Relaxed structures from a DFT study of Li on Zn's site next to W on In's site in InGaZnO4 (P2/m); Ga and Zn ordered in rows, on the In site with 6 O at a mean 2.19 Å

They can include metastable forms, forms that only their symmetry keeps from distorting, and reference structures, such as a clean host or a free molecule. Many lattices were held, and may come from another functional. Learned potentials proposed many of the starting structures, and made any amorphous part.

A supercell with the defect (24 Ga, 23 In, 1 Li, 96 O, 1 W and 23 Zn atoms, net moment 2 μB), relaxed in HSE06:
168
Lattice="-6.6269 -7.6318 8.5523 -6.6422 7.5823 -8.6074 -3.3892 -9.5682 -8.6349" pbc="T T T"
O -9.953 -1.948 -14.848
O -13.344 -5.803 -12.814
O -6.667 -5.789 -12.77
O -8.324 -2.937 -12.807
O -9.999 -0.041 -12.809
O -9.993 -5.782 -12.688
O -11.663 -2.927 -12.712
O -8.307 2.824 -12.654
In -9.999 -1.968 -11.758
In -11.666 -4.826 -11.706
In -8.353 -4.819 -11.689
In -6.689 -1.969 -11.672
In -8.341 0.892 -11.676
O -11.7 -6.743 -10.696
O -6.699 -3.897 -10.666
O -8.37 -1.032 -10.685
O -8.351 -6.728 -10.569
O -10.006 -3.863 -10.577
Zn -5.004 -6.763 -8.657
Zn -11.681 -6.736 -8.704
Zn -6.685 -3.87 -8.677
Zn -8.342 -1.008 -8.703
Ga -13.393 -9.619 -8.643
Ga -6.703 -9.604 -8.614
Ga -8.364 -6.738 -8.62
Ga -10.021 -3.874 -8.638
Ga -5.027 -1.01 -8.595
Ga -6.682 1.855 -8.586
O -13.403 -7.728 -8.494
O -6.749 -7.709 -8.447
O -8.414 -4.851 -8.423
O -10.063 -1.993 -8.404
O -6.718 3.735 -8.384
O -9.969 -7.657 -8.329
O -11.619 -4.792 -8.317
O -4.98 -4.806 -8.322
O -6.634 -1.925 -8.298
O -8.284 0.928 -8.286
O -13.363 -9.606 -6.487
O -6.754 -9.593 -6.453
O -14.998 -6.758 -6.473
O -8.387 -6.747 -6.472
O -10.038 -3.888 -6.451
O -9.958 -9.548 -6.365
O -11.6 -6.689 -6.371
O -3.4 -3.878 -6.448
O -13.252 -3.824 -6.351
O -6.607 -3.823 -6.35
O -11.69 -1.018 -6.427
O -5.044 -1.024 -6.44
O -6.7 1.834 -6.43
O -8.348 4.683 -6.415
O -4.975 -6.67 -6.321
O -8.261 -0.967 -6.329
O -9.921 1.883 -6.313
O -4.908 4.754 -6.281
Ga -14.979 -10.542 -6.248
Ga -8.345 -10.523 -6.169
Ga -9.989 -7.666 -6.168
Ga -3.342 -7.657 -6.187
Ga -11.638 -4.806 -6.161
Zn -11.675 -10.537 -6.103
Zn -5.018 -10.506 -6.134
Zn -13.313 -7.683 -6.083
Zn -6.681 -7.663 -6.067
Zn -8.333 -4.809 -6.077
Ga -5 -4.8 -6.13
Zn -9.984 -1.951 -6.076
Ga -6.65 -1.94 -6.141
Ga -8.301 0.914 -6.137
Zn -4.991 0.916 -6.051
Zn -3.34 -1.941 -6.04
Zn -6.635 3.777 -6.043
O -8.361 -10.542 -4.219
O -9.999 -7.672 -4.222
O -11.652 -4.815 -4.214
O -5.01 -4.785 -4.19
O -13.281 -1.938 -4.18
O -6.664 -1.945 -4.196
O -8.32 0.916 -4.187
O -9.958 -13.519 -4.07
O -11.631 -10.546 -4.111
O -13.28 -7.675 -4.099
O -6.663 -7.643 -4.082
O -8.308 -4.79 -4.089
O -9.977 -1.918 -4.081
O -3.314 -1.912 -4.053
O -4.97 0.933 -4.062
In -11.662 -12.452 -3.112
In -8.337 -12.432 -3.095
In -9.999 -9.579 -3.109
In -6.678 -9.568 -3.105
In -11.648 -6.725 -3.095
In -8.332 -6.711 -3.091
In -5.007 -6.701 -3.088
In -13.296 -3.872 -3.081
In -9.986 -3.851 -3.099
In -6.665 -3.848 -3.074
In -3.344 -3.833 -3.054
In -11.641 -0.997 -3.052
In -8.317 -0.991 -3.082
In -5.002 -0.985 -3.064
In -9.946 1.876 -3.059
In -6.641 1.877 -3.057
In -1.686 -0.974 -3.004
In -3.337 1.874 -3.044
O -11.594 -14.462 -2.145
O -6.705 -11.484 -2.09
O -8.357 -8.637 -2.1
O -10.006 -5.771 -2.096
O -3.371 -5.748 -2.064
O -11.656 -2.914 -2.078
O -5.023 -2.897 -2.064
O -6.677 -0.043 -2.069
O -8.443 -14.389 -2.021
O -10.012 -11.513 -2.007
O -11.645 -8.637 -1.985
O -5.009 -8.61 -1.976
O -13.299 -5.779 -1.976
O -6.666 -5.751 -1.962
O -8.323 -2.894 -1.968
O -9.995 -0.038 -1.979
O -1.678 -2.872 -1.921
O -3.343 -0.019 -1.936
Zn -6.685 -11.462 -0.102
Zn -8.329 -8.617 -0.116
Zn -9.978 -5.758 -0.112
Zn -3.344 -5.732 -0.083
Zn -11.633 -2.877 -0.084
Zn -4.991 -2.881 -0.079
Zn -6.644 -0.03 -0.078
Ga -8.391 -14.371 -0.034
Ga -10.01 -11.51 -0.046
Ga -5.025 -8.606 -0.044
Ga -6.68 -5.756 -0.021
Ga -8.326 -2.897 -0.025
Ga -1.686 -2.852 0.034
O -8.395 -12.478 0.121
O -10.04 -9.623 0.15
O -11.691 -6.754 0.168
O -5.063 -6.73 0.183
O -6.716 -3.87 0.179
O -8.371 -1.019 0.174
O -1.728 -0.996 0.222
O -9.954 -15.278 0.32
O -6.62 -9.521 0.296
O -8.279 -6.684 0.284
O -9.915 -3.828 0.304
O -3.288 -3.801 0.33
O -11.576 -0.966 0.312
O -4.935 -0.947 0.32
O -6.693 -5.763 2.121
O -8.324 -2.914 2.174
O -8.252 -8.56 2.279
O -9.887 -5.725 2.285
O -4.928 -2.846 2.297
Zn -8.318 -12.418 2.522
Ga -6.637 -9.528 2.468
Ga -8.276 -6.684 2.463
Zn -4.994 -6.673 2.529
Ga -9.925 -3.837 2.453
Zn -6.631 -3.84 2.541
Ga -3.306 -3.812 2.476
O -8.223 -6.654 4.437
O -5.052 -6.553 4.552
W -6.635 -5.76 5.547
O -6.694 -7.504 6.479
Li -6.629 -7.618 8.524
